Calculated properties

r2SCAN gives a neutral aluminum vacancy defect (Vac_Al) in orthorhombic Mn3AlB4 [Pmmm] (32-site supercell) (remark: doubtful: the cell may not be fully relaxed) a net spin moment of the cell of 25.94 μB and a largest spin moment on one atom of 2.312 μB.

r²SCAN+rVV10 predicts that a substitutional nickel impurity at the copper site (Ni_Cu) (site 2 of 2) in kesterite Cu2ZnGeS4 (25% Ni substitution) has a net spin moment of the cell of 1 μB and a largest spin moment on one atom of 0.884 μB.

r2SCAN gives a substitutional chromium impurity at the aluminum site (Cr_Al) in D019 Ti3Al (1 of 6 replaced) (remark: doubtful: the moment doesn't fit the electron count, so bands are partly filled on this k-mesh) a net spin moment of the cell of 2.078 μB and a largest spin moment on one atom of 3.267 μB.

rVV10 gives a substitutional platinum impurity at the gold site (Pt_Au) (next to 2 Br) in orthorhombic Au4FBr3 [Cmm2] (1 of 16 replaced) (remark: doubtful) a net spin moment of the cell of 0.242 μB and a largest spin moment on one atom of 0.083 μB.

PBEsol gives a substitutional mercury impurity at the aluminum site (Hg_Al) (site 3 of 6) in trigonal MnCu3Al6 [P3m1] (1 of 24 replaced) (remark: doubtful) a net spin moment of the cell of 5.85 μB.

HSE06 predicts that F substituting for O (6-fold site) in tetragonal SrTiO3 [I4/mcm] (1 in 24) (remark: doubtful) has a net spin moment of the cell of 0.500 μB and a largest spin moment on one atom of 0.055 μB.

sX-LDA gives Zn substituting for Ga in Ni2GaO4 [I41/amd] (1 in 4) a net spin moment of the cell of 11 μB and a largest spin moment on one atom of 1.751 μB.

vdW-DF2 predicts that a substitutional indium impurity at the zinc site (In_Zn) (site 5 of 5) in rhombohedral Mg2Zn5S6Se [R3m] (1 of 15 replaced) (remark: doubtful: the moment doesn't fit the electron count, so bands are partly filled on this k-mesh) has a net spin moment of the cell of 0.875 μB and a largest spin moment on one atom of 0.221 μB.

r2SCAN gives a neutral nitrogen vacancy defect (Vac_N) (site 4 of 4) in rhombohedral InAl2N3 [R3] (24-site supercell) (remark: doubtful: the moment doesn't fit the electron count, so bands are partly filled on this k-mesh) a net spin moment of the cell of 0.875 μB and a largest spin moment on one atom of 0.063 μB.

r²SCAN+D3(BJ)-ATM gives a neutral zinc-on-indium antisite (Zn_In) (site 1 of 2) in rhombohedral ZnIn2SnO6 [R3] (40-site supercell) a net spin moment of the cell of 1 μB and a largest spin moment on one atom of 0.110 μB.

r2SCAN gives a neutral lithium vacancy defect (Vac_Li) (site 2 of 3) in monoclinic Li2US3 [C2/m] (36-site supercell) a net spin moment of the cell of 11 μB and a largest spin moment on one atom of 2.012 μB.

r2SCAN predicts that Ge substituting for Ta in B-Ta2O5 [C2/c] (1 in 8) has a net spin moment of the cell of 1 μB and a largest spin moment on one atom of 0.715 μB.

r²SCAN+D3(BJ) predicts that a neutral rubidium-on-calcium antisite (Rb_Ca) in tetragonal Rb2CaMgBi2 [P-4m2] (24-site supercell) has a net spin moment of the cell of 1 μB and a largest spin moment on one atom of 0.143 μB.

HSE06 predicts that a neutral antimony vacancy defect (Vac_Sb) (site 3 of 3) in monoclinic GaAl5As3Sb3 [Pm] (24-site supercell) (remark: doubtful) has a net spin moment of the cell of 0.000 μB and a largest spin moment on one atom of 0.000 μB.

PBEsol gives a neutral manganese interstitial (Mn_i) in monoclinic Rb2Mn3S4 [C2/m] (36-site supercell) (remark: not the ground state) a net spin moment of the cell of 61 μB and a largest spin moment on one atom of 4.193 μB.

HSE12s gives a substitutional arsenic impurity at the phosphorus site (As_P) (9-fold site) in hexagonal Mn3Ru3ZnP4 [P-6m2] (1 of 12 replaced) a net spin moment of the cell of 38.33 μB and a largest spin moment on one atom of 4.082 μB.

r2SCAN gives a substitutional ruthenium impurity at the zinc site (Ru_Zn) in wurtzite-derived ZnSiN2 (12.5% Ru substitution) a net spin moment of the cell of 2 μB and a largest spin moment on one atom of 1.239 μB.

r2SCAN predicts that a substitutional ruthenium impurity at the niobium site (Ru_Nb) (site 1 of 2) in triclinic BiNbO4 (1 of 4 replaced) has a net spin moment of the cell of 3 μB and a largest spin moment on one atom of 1.598 μB.

PBEsol gives a substitutional platinum impurity at the calcium site (Pt_Ca) in cubic pyrochlore Ca2Ta2O7 (1 of 8 replaced) a net spin moment of the cell of 1.998 μB and a largest spin moment on one atom of 1.223 μB.

HLE17 predicts that a substitutional nickel impurity at the nitrogen site (Ni_N) in cubic AgBC4N4 [P-43m] (1 of 16 replaced) has a net spin moment of the cell of 0.998 μB and a largest spin moment on one atom of 0.677 μB.

PBEsol predicts that a substitutional germanium impurity at the arsenic site (Ge_As) in rhombohedral Al5P3AsSb [R3m] (1 of 4 replaced) (remark: doubtful: the moment doesn't fit the electron count, so bands are partly filled on this k-mesh) has a net spin moment of the cell of 0.555 μB and a largest spin moment on one atom of 0.051 μB.

r²SCAN+rVV10 gives a substitutional aluminum impurity at the manganese site (Al_Mn) (9-fold site) in triclinic Ca2Mn2O2SSe [P1] (1 of 8 replaced) a net spin moment of the cell of 5.926 μB and a largest spin moment on one atom of 4.058 μB.

optB88-vdW predicts that Cu substituting for Sc in wolframite-type ScTaO4 [P2/c] (1 in 4) has a net spin moment of the cell of 2 μB and a largest spin moment on one atom of 0.865 μB.

PBEsol gives Co substituting for Mn in TiMnRuAl [F-43m] (1 in 8) (remark: doubtful) a net spin moment of the cell of 13.53 μB.

PBEsol predicts that a substitutional nitrogen impurity at the oxygen site (N_O) (4-fold site) in monoclinic KLaTi2O6 [C2/m] (1 of 18 replaced) has a net spin moment of the cell of 1 μB and a largest spin moment on one atom of 0.615 μB.

r2SCAN gives Se substituting for Cl (site 1 of 2) in Li6NCl3 [P-3m1] (1 in 12) (remark: doubtful: the moment doesn't fit the electron count, so bands are partly filled on this k-mesh) a net spin moment of the cell of 0.778 μB and a largest spin moment on one atom of 0.145 μB.

MS1 gives a substitutional magnesium impurity at the chromium site (Mg_Cr) in rock-salt CrN [Fm-3m] (1 of 16 replaced) (remark: not the ground state; doubtful) a net spin moment of the cell of 42.33 μB.

LDA gives Ge substituting for Bi (site 3 of 4) in BiBr [P-1] (1 in 16) (remark: doubtful: the moment doesn't fit the electron count, so bands are partly filled on this k-mesh) a net spin moment of the cell of 0.778 μB and a largest spin moment on one atom of 0.394 μB.

TASK predicts that a substitutional palladium impurity at the lithium site (Pd_Li) in rhombohedral LiLa2FeO6 [R-3] (1 of 4 replaced) (remark: not the ground state) has a net spin moment of the cell of 15.01 μB and a largest spin moment on one atom of 3.474 μB.

r2SCAN gives a substitutional cobalt impurity at the silicon site (Co_Si) (6-fold site) in hexagonal BaSi4O9 [P-6c2] (1 of 8 replaced) a net spin moment of the cell of 5 μB and a largest spin moment on one atom of 3.374 μB.

PBEsol predicts that a neutral O vacancy (next to 1 Ta) in FeTa2O6 [C2/m] (36-atom cell) has a net spin moment of the cell of 14 μB and a largest spin moment on one atom of 3.385 μB.

r²SCAN+D3(BJ)-ATM predicts that a substitutional fluorine impurity at the oxygen site (F_O) (next to 1 Ti) in orthorhombic Ba3ZrTi2O9 [Amm2] (1 of 18 replaced) (remark: doubtful: the moment doesn't fit the electron count, so bands are partly filled on this k-mesh) has a net spin moment of the cell of 0.875 μB and a largest spin moment on one atom of 0.274 μB.